mono-H-terminated Ge(111), one H per top-layer Ge, etch step (*Ge)3Ge(CH3) + HF(g) → (*Ge)2GeF(CH3) + *GeH (HF breaking the Ge-Ge back bond), lateral cell area of 1.25 nm² | rev-vdW-DF2//r2SCAN+rVV10 (remark: not checked against measurements) | reactant adsorption energy before reaction (negative means binding): -0.16 eV | energy of the product relative to the separated reactants: 0.59 eV
Ta$_{2}$AlC [P6$_{3}$/mmc], $\mathrm{Cd_{C}}$ defect | r²SCAN (remark: not checked against measurements) | solution energy of Cd relative to bulk Cd and diamond: 9.60 eV
Ir [Fm$\bar{3}$m], oxygen-sulfur complex with each atom occupying its own iridium vacancy in an off-centre position, 108-site cell, pair separation 2.11 Å (lattice sites 2.72 Å apart), no host neighbours in common, CN(O–Ir) = 2, CN(S–Ir) = 4 | r²SCAN (remark: this method missed its lab check on indium's pairs in Cu and Ag; may include binding to the vacancies beside the guests) | E$_{bind}$ (> 0 attractive, < 0 repulsive): 0.900 eV
TiSi$_{2}$ [Cmcm], vacancy-mediated migration of Ca, substituting for Si, with an Si vacancy partner, cell setting a < c < b, rich conditions bounded by the elemental phases or by spontaneous vacancy formation, other compounds neglected | PBEsol on r2SCAN geometries (remark: the same calculation in r2SCAN missed its lab check; diffusion in real samples may be far faster) | Q with thermal equilibrium vacancies (Ti-rich limit): 0.55 eV | Q with thermal equilibrium vacancies (Si-rich limit): 1.56 eV
Cl(ads) on tetragonal WSi$_{2}$(112) with Si termination and 7.2 N(ads) per nm² already present, simulation cell of 1.24 nm² in the surface plane | RPBE//rev-vdW-DF2 (remark: the same calculation in rev-vdW-DF2 missed its lab check on clean surfaces; the surface itself rearranges) | E$_{ads}$ (negative if bound): -3.46 eV | shift in adsorption energy vs. the clean surface (positive if weaker): 0.03 eV
diffusion of Sn along the Σ9 (221)[1$\bar{1}$0] symmetric tilt grain boundary of fcc Rh | GGA-PBEsol (remark: the same calculation in r2SCAN missed its lab check) | excess energy of Sn on a substitutional site over the most favorable Sn configuration there: 0.00 eV | energy of the Sn_Rh–v_Rh pair above the most favourable Sn configuration there: 0.49 eV | interstitial or interstitialcy Sn defect energy, with the most stable Sn state there as zero: 2.04 eV
cubic ZnS, $\mathrm{V_{S}}$ defect, total magnetic moment 0 μB for q = +2 and 1 μB for q = +1 | r²SCAN (remark: one charge is never the lowest (negative U); such values missed their lab check) | Franck–Condon shift d$_{FC}$ in charge state +2, from the geometry of charge state +1: 1.02 eV | mean number of phonons emitted (Huang–Rhys factor) on relaxing in charge state +2 from the charge +1 geometry: 80 | effective vibrational energy ħΩ of the charge +2 state along the +2/+1 configuration coordinate: 12 meV | Franck–Condon shift d$_{FC}$ in charge state +1, from the geometry of charge state +2: 0.86 eV | mean number of phonons emitted (Huang–Rhys factor) on relaxing in charge state +1 from the charge +2 geometry: 66 | effective vibrational energy ħΩ of the charge +1 state along the +2/+1 configuration coordinate: 12 meV
amorphous In-Ga-Zn-O (In:Ga:Zn = 4:1:1), O atom (bonded to 4 In; 3.28 Å from the defect) at an O vacancy holding one H (charge -1; as H on metal; the missing O was bonded to 3 In and 1 Zn; nearest metals In at 1.9 Å, Zn at 2.2 Å, In at 2.3 Å, In at 2.5 Å and Ga at 3.2 Å) | r²SCAN (remark: not checked against measurements; a learned potential made the glass; it may ionize in a larger cell; metals trap two of the electrons, and in HSE06 such forms are almost never as stable as charge +1; without the cell's charged background, about 0.2 eV higher per unit of positive charge; with the core hole its sign may differ) | initial-state ΔBE(O 1s) vs. the O mean in the defect-free film: -0.12 eV | O 1s BE shift (initial state only, same atom, defective minus pristine): -0.11 eV
NiSi [Pnma], added Si atom, having taken the site of one Ni, which it pushed off | r²SCAN | relaxation volume in a 192-site supercell: 18.7 Å³ | shortest defect–Ni distance: 2.18 angstrom | Bader charge of the Si defect atom: 0.24 e
baddeleyite (ZrO$_{2}$), $\mathrm{Al_{Zr}}$-$\mathrm{Hf_{Zr}}$ complex, charge 0, spin 1/2, about C1 symmetry, nucleus: Al with 6 O at 1.85 to 2.11 Å, part of the defect, 2.11 Å from the atom with the most spin | PBEsol on HSE06 geometries (remark: a lower, rearranged state exists) | ²⁷Al nuclear quadrupole coupling constant (NQCC): 5.47 MHz | net spin within the atom's Voronoi cell: -0.007 electrons
monoclinic Ga$_{2}$O$_{3}$, $\mathrm{Mg_{Ga}}$-$\mathrm{V_{Ga}}$ complex, Ga sites with 4 O at avg. 1.84 Å and 6 O at avg. 2.00 Å, spin moment 1 μB for charge +1 and 2 μB for charge 0, metastable state at charges +1 and 0 | DD-r2SCAN + one-dimensional multiphonon theory with HSE06 coupling (remark: the same atoms are lower as another defect; may be a broken-symmetry spin state; one charge is never the lowest (negative U); the pair isn't bound at some charges; the host also self-traps holes; from an extrapolated curve; such values missed their lab check badly, and real capture can be far faster) | σ$_{p}$(T = 300 K) for direct multiphonon capture of a hole at a defect of charge 0: 6.2e-16 cm²
OsAl [Pm$\bar{3}$m], Os vacancy diffusion, self-diffusion | optB86b-vdW on r2SCAN geometries (remark: not checked against measurements; an upper bound; activation energies built on it missed their lab check) | barrier to long-range 3D migration: 2.78 eV